Calculated properties

r²SCAN predicts that Zn10Au2Ca in Fmmm has a mean Bader atomic volume of calcium of 14.0 Å³, a mean Bader atomic volume of gold of 21.3 Å³ and a mean Bader atomic volume of zinc of 15.5 Å³. r2SCAN+rVV10 predicts that BaCe2Se3 in P-3m1 has a mean Bader atomic volume of barium of 27.7 Å³, a mean Bader atomic volume of cerium of 22.9 Å³ and a mean Bader atomic volume of selenium of 34.8 Å³. r²SCAN predicts that Ga2Pt2Rh in P-3m1 has a mean Bader atomic volume of rhodium of 16.6 Å³, a mean Bader atomic volume of platinum of 20.0 Å³ and a mean Bader atomic volume of gallium of 10.2 Å³. r²SCAN predicts that AuZrSc in Cmcm has a mean Bader atomic volume of scandium of 12.0 Å³, a mean Bader atomic volume of zirconium of 20.7 Å³ and a mean Bader atomic volume of gold of 29.8 Å³. r²SCAN predicts that GaLi3Cs2S4 in Ibam has a mean Bader atomic volume of cesium of 36.2 Å³, a mean Bader atomic volume of lithium of 3.6 Å³, a mean Bader atomic volume of gallium of 12.4 Å³ and a mean Bader atomic volume of sulfur of 35.6 Å³. r²SCAN gives ordered Mg0.5Zn0.5 in Pm-3m a mean Bader atomic volume of magnesium of 6.4 Å³ and a mean Bader atomic volume of zinc of 28.3 Å³. r²SCAN gives Zn5CuZr in P4/mmm a mean Bader atomic volume of zirconium of 14.8 Å³, a mean Bader atomic volume of copper of 14.4 Å³ and a mean Bader atomic volume of zinc of 16.2 Å³. r2SCAN+U gives Cs4BaPu3O12 in R-3 a mean Bader atomic volume of cesium of 30.3 Å³, a mean Bader atomic volume of barium of 23.1 Å³, a mean Bader atomic volume of plutonium of 14.5 Å³ and a mean Bader atomic volume of oxygen of 14.8 Å³.